r2SCAN+D4 predicts that MgCd4O5 [I-4] has a me* of 0.15 m0.
r²SCAN gives Cd4SnSiO8 [I-4] a me* of 0.26 m0.